{"compound": "Ti2Ni", "space_group": "I4/mcm", "method": "DFT-PBEsol", "electronic density of states near the Fermi level (within about 0.2 eV) [states/eV per atom]": 1.509}
{"compound": "Ge1 P1 V1", "space_group": "No. 107", "method": "GW (G₀W₀@PBEsol)", "electronic density of states near the Fermi level (within about 0.2 eV) [states/eV per atom]": 0.499, "Fermi velocity averaged over the Fermi surface [10⁵ m/s]": 4.074}
{"compound": "Ir7 W1", "space_group": "No. 225", "method": "DFT-HSE06", "electronic density of states near the Fermi level (within about 0.2 eV) [states/eV per atom]": 0.485, "Voigt–Reuss–Hill shear modulus [GPa]": 269.6, "Young's modulus (Voigt–Reuss–Hill average) [GPa]": 659.3, "elastic modulus C11 [GPa]": 682.4, "elastic modulus C12 [GPa]": 253.5, "elastic modulus C44 [GPa]": 314.2}
{"compound": "Mg1 S6 V2", "space_group": "No. 12", "method": "DFT-PBEsol", "remark": "doubtful", "one-third of the trace of the high-frequency dielectric tensor": 10.99, "zero-frequency electronic refractive index (directional average)": 3.315}
{"compound": "Al1 Cd1 In1 O4", "space_group": "No. 74", "method": "r2SCAN+D3(BJ)-ATM", "electron band mass [m₀]": 0.26}
{"compound": "Cl2 La2 S1 Se1", "space_group": "No. 31", "method": "SevenNet-l3i5 (machine-learned potential)", "formation energy from the elements [eV/atom]": -2.25}
{"compound": "Ti2RuMoN4", "space_group": "P-6m2", "method": "DFT-PBEsol", "formation energy from the elements [eV/atom]": -0.85}
{"compound": "Co3 Ni1 Rh2 Ti2", "space_group": "No. 69", "system": "[001] axis strained by +2.4%, remaining dimensions unchanged", "method": "PET-MAD-S 1.6 (machine-learned potential)", "remark": "without LO-TO splitting", "highest-frequency Γ mode without LO–TO splitting [1/cm]": 279}
{"compound": "Br1 H1 Te1 Zr1", "space_group": "No. 160", "method": "r2SCAN+D3(BJ)", "volumetric mass density [g/cc]": 5.903, "average nearest-neighbor distance ⟨d_NN⟩ [Å]": 2.491, "a [Å]": 3.673, "c lattice constant [Å]": 21.65, "mean distance between the bromine site and the 6 closest atoms [Å]": 2.830}
{"compound": "ZnHg3S4", "space_group": "Amm2", "method": "DFT-PBEsol", "remark": "without LO-TO splitting", "highest-frequency Γ mode without LO–TO splitting [1/cm]": 310}
{"compound": "Ca3 Mo1 O6", "space_group": "No. 12", "method": "DFT-HSE06", "calculated minimum direct band gap [eV]": 3.804}
{"compound": "CuAl2Se3Cl", "space_group": "Cm", "method": "DFT-r2SCAN", "mean distance between the chlorine site and the 2 closest atoms [Å]": 2.298}